According to LAK ΔSCF on r2SCAN geometries, an O atom (neighbours Ga at 1.80 Å (which has 4 O), Ga at 1.84 Å (3 O); 3.79 Å from the defect) at an O vacancy holding one H (charge -1; as H on metal; the missing O was bonded to 3 Ga; nearest metals Ga at 1.9 Å, Ga at 2.0 Å, Ga at 2.5 Å, Ga at 2.9 Å and Zn at 3.0 Å) in a-GaZnO (Ga:Zn = 5:1) (remark: not checked against measurements; a learned potential made the glass; metals trap two of the electrons; includes a lasting rearrangement of the glass; without the cell's charged background, about 0.2 eV higher per unit of positive charge) has a core-level O 1s binding-energy shift (relative to its element's mean in the defect-free film) of -1.59 eV. At the HSE06 ΔSCF level, an O atom (bonded to 2 Si at 1.60 to 1.73 Å with an angle of 137°; 3.7 Å from the defect's centre; 0.2 Å into the amorphous SiO2 from the interface) at a regular Si-Si bond with added H (charge -1; 0.3 Å into the amorphous SiO2 from the interface) in a stack of SiO2 on Si(001) (remark: atoms' shifts narrowly missed their lab check; one small model of the interface; the passivant doesn't stay bonded at the defect) shows a core-level O 1s binding-energy shift (relative to the mean line inside the amorphous SiO2 without the defect) of -2.30 eV. According to HSE06 ΔSCF, an O atom (bonded to 1 Al at 1.79 Å, 1 Ga at 1.90 Å and 1 Zn at 1.97 Å; 4.3 Å from the defect's centre; 1.8 Å into the amorphous InGaZnO4 from the interface) at an O vacancy with added 2 Cl (charge 0; 0.4 Å into the amorphous InGaZnO4 from the interface) in a stack of a-Al2O3/a-InGaZnO4 stack (remark: atoms' shifts narrowly missed their lab check; one small model of the interface; includes a wider rearrangement of the stack) has a core-level O 1s binding-energy shift (relative to the mean line inside the amorphous InGaZnO4 without the defect) of 0.35 eV. According to HSE06 ΔSCF on r2SCAN geometries, an O atom (neighbours Ga at 1.81 Å (which has 4 O), Zn at 1.87 Å (4 O), Zn at 1.91 Å (4 O); 3.98 Å from the defect) at an O vacancy holding one H (charge +1; as H on metal; the missing O was bonded to 4 Zn; nearest metals Zn at 1.6 Å, Zn at 2.0 Å, Zn at 2.1 Å, Zn at 2.9 Å and Zn at 3.5 Å) in a-GaZnO (Ga:Zn = 1:5) (remark: not checked against measurements; a learned potential made the glass; without the cell's charged background, about 0.2 eV higher per unit of positive charge) has a core-level O 1s binding-energy shift (relative to its element's mean in the defect-free film) of -0.06 eV. According to HSE06 ΔSCF on r2SCAN geometries, an O atom (neighbours Zn at 2.01 Å (which has 4 O), Zn at 2.01 Å (5 O), In at 2.09 Å (5 O), Zn at 2.10 Å (4 O)) in a-InZnO (In:Zn = 1:3) (defect-free, quenched sample 6) (remark: not checked against measurements; a learned potential made the glass) has a core-level O 1s binding-energy shift (relative to its element's mean in the defect-free film) of 0.07 eV. According to r2SCAN ΔSCF, an O atom (neighbours Ga at 1.90 Å (which has 4 O), Ga at 1.94 Å (3 O), Zn at 2.09 Å (4 O), In at 2.12 Å (6 O); 2.84 Å from the defect) at an O vacancy holding one H (charge -1; as H on metal; the missing O was bonded to 1 In, 1 Ga and 1 Zn; nearest metals In at 1.7 Å, Ga at 1.8 Å, Ga at 2.7 Å, Ga at 3.1 Å and In at 3.7 Å) in amorphous In-Ga-Zn-O (In:Ga:Zn = 3:2:1) (remark: not checked against measurements; a learned potential made the glass; metals trap two of the electrons, and in HSE06 such forms are almost never as stable as charge +1; includes a lasting rearrangement of the glass; without the cell's charged background, about 0.2 eV higher per unit of positive charge) has a core-level O 1s binding-energy shift (relative to its element's mean in the defect-free film) of 0.76 eV. At the r2SCAN ΔSCF on r2SCAN+rVV10 geometries level, an O atom (in C10H10O3Sc; bonded to 2 O) of the adsorbed product of the step O-Sc(C5H5)2* + O3 → O-Sc(C5H5)(C5H5O3)* (earlier: ScCp3 binds at O-H and loses Cp as CpH) on α-cristobalite SiO2(101) with 4.9 single silanols per nm² (coverage 0.61 per nm²) (remark: not checked against measurements; the product may have lower forms; less sure, as electrons probably drifted into a level that the hole pulls down) shows a core-level O 1s binding-energy shift (relative to O bonded to 2 O in gaseous O3) of -7.72 eV and a final-state (screening) part of the O 1s shift (relative to O bonded to 2 O in gaseous O3) of -2.90 eV. At the r2SCAN ΔSCF level, an O atom (neighbours Ga at 1.85 Å (which has 4 O), Zn at 1.93 Å (5 O), Zn at 1.93 Å (4 O)) in amorphous In-Ga-Zn-O (In:Ga:Zn = 1:1:4) (defect-free, quenched sample 5) (remark: not checked against measurements; a learned potential made the glass) shows a core-level O 1s binding-energy shift (relative to its element's mean in the defect-free film) of 0.14 eV. At the PBEsol ΔSCF on r2SCAN geometries level, Ba on the Hf site complexed with Ba on the Hf site in m-HfO2 (charge 0, on the O site with 3 Hf at 2.04 to 2.14 Å, atom: O with 1 O at 1.46 Å, 2 Hf at 2.04 to 2.64 Å and 2 Ba at 2.59 to 2.65 Å, part of the defect) (remark: such values missed their lab check) shows a core-level O 1s binding-energy shift (relative to the mean over O's sites in the perfect crystal) of 2.30 eV. According to PBEsol ΔSCF on r2SCAN+rVV10 geometries, an O atom (in OH; bonded to H, and to In of the surface) of the adsorbed product of the step H2O → OH* + H* (H2O dissociates at a bond to H) on bare InAs(110) (coverage 0.64 per nm²) (remark: not checked against measurements; the product may have lower forms) has a core-level O 1s binding-energy shift (relative to O bonded to 2 H in gaseous H2O) of -5.36 eV. At the PBEsol ΔSCF on HSE06 geometries level, an O atom (bonded to 4 Zr at 2.08 to 2.36 Å; 2.3 Å from the defect's centre; 5.9 Å into the amorphous ZrO2 from the interface) at an O vacancy (charge 0; 5.6 Å into the amorphous ZrO2 from the interface) in a stack of a-ZrO2/a-Al2O3 stack (remark: atoms' shifts narrowly missed their lab check; one small model of the interface) shows a core-level O 1s binding-energy shift (relative to the mean line inside the amorphous ZrO2 without the defect) of 0.54 eV, an initial-state part of the O 1s shift (relative to the mean line inside the amorphous ZrO2 without the defect) of 0.58 eV and a final-state (screening) part of the O 1s shift (relative to the mean line inside the amorphous ZrO2 without the defect) of -0.04 eV. According to LAK ΔSCF on r2SCAN geometries, an O atom (neighbours Zn at 1.90 Å (which has 4 O), Zn at 1.90 Å (4 O), Zn at 2.00 Å (4 O), Zn at 2.05 Å (4 O)) in amorphous In-Ga-Zn-O (In:Ga:Zn = 5:1:6) (defect-free, quenched sample 6) (remark: not checked against measurements; a learned potential made the glass) has a core-level O 1s binding-energy shift (relative to its element's mean in the defect-free film) of 0.02 eV. At the PBEsol ΔSCF on HSE06 geometries level, an O atom (bonded to 1 Zn at 1.94 Å, 1 Ga at 1.99 Å and 1 In at 2.19 Å; 3.1 Å from the defect's centre; 2.7 Å into the amorphous In3GaZn2O8 from the interface) at an O vacancy with added N (charge -1; 0.1 Å into the amorphous In3GaZn2O8 from the interface) in a stack of a-Al2O3/a-In3GaZn2O8 stack (remark: atoms' shifts narrowly missed their lab check; one small model of the interface) shows a core-level O 1s binding-energy shift (relative to the mean line inside the amorphous In3GaZn2O8 without the defect) of -0.22 eV, an initial-state part of the O 1s shift (relative to the mean line inside the amorphous In3GaZn2O8 without the defect) of -0.15 eV and a final-state (screening) part of the O 1s shift (relative to the mean line inside the amorphous In3GaZn2O8 without the defect) of -0.07 eV. According to HSE06 ΔSCF on r2SCAN geometries, Re on the Ga site in monoclinic Ga2O3 (charge +4, on the Ga site with 4 O at 1.84 to 1.87 Å, atom: O with 1 Re at 1.75 Å, 1.7 Å from the defect) (remark: such values missed their lab check) has a core-level O 1s binding-energy shift (relative to the same site in the perfect crystal) of 3.34 eV and a core-level O 1s binding-energy shift (relative to the mean over O's sites in the perfect crystal) of 3.11 eV. According to r2SCAN ΔSCF on HSE06 geometries, an O atom (bonded to 3 Al at 1.80 to 2.01 Å; 5.1 Å from the defect's centre; 3.2 Å into the amorphous Al2O3 from the interface) at an O vacancy (charge +2; 1.2 Å into the amorphous Al2O3 from the interface) in a stack of a-Al2O3/a-InGa3Zn2O8 stack (remark: atoms' shifts narrowly missed their lab check; one small model of the interface; includes a wider rearrangement of the stack; atoms move off their sites) has a core-level O 1s binding-energy shift (relative to the same atom without the defect) of 0.97 eV. At the LAK ΔSCF on r2SCAN geometries level, an O atom (neighbours Ga at 1.89 Å (which has 4 O), In at 2.17 Å (6 O), In at 2.20 Å (6 O), In at 2.29 Å (5 O)) in amorphous In-Ga-Zn oxide (In:Ga:Zn = 3:1:1) (defect-free, quenched sample 6) (remark: not checked against measurements; a learned potential made the glass) shows a core-level O 1s binding-energy shift (relative to its element's mean in the defect-free film) of -0.01 eV.